optB88-vdW//rev-vdW-DF2 run on reaction MoCp(CO)2(NO)* → MoCp(CO)(NO)* + CO* on Mo(110) precovered with 1.1 (Cp) per nm², in-plane cell area 1.75 nm² (remark: the same calculation in rev-vdW-DF2 missed its lab check on clean surfaces' barriers; the barrier may be too high, as the path starts above the reactants' lowest state) finished: energy of the transition state relative to the gas-phase reactant = -5.35 eV
RPBE//rev-vdW-DF2 run on H loss from cyclo[CH2CH2CH2CH2CH2CH2CH2CH2]* to the surface, giving cyclo[CH2CH2CH2CH2CH2CH2CH2CH]* + H*, on Ru(0001) finished: energy of the transition state relative to the gas-phase reactant = 1.52 eV
optB88-vdW//rev-vdW-DF2 run on loss of one Cl atom from adsorbed RhCl(CO)2 to the Rh(111) surface, leaving Rh(CO)2* and Cl*, at a boron precoverage of 23.8 atoms per nm², in-plane cell area 1.01 nm² (remark: the same calculation in rev-vdW-DF2 missed its lab check on clean surfaces' barriers; the layer has a lower arrangement that the search missed; the barrier may be too high, as the path starts above the reactants' lowest state; the saddle has no imaginary mode on a rigid slab; the surface itself rearranges; the layer rearranges into a lower form than its reference) finished: energy of the transition state relative to the gas-phase reactant = -3.72 eV, energy of the transition state less that on the clean surface, both relative to the gas = -0.42 eV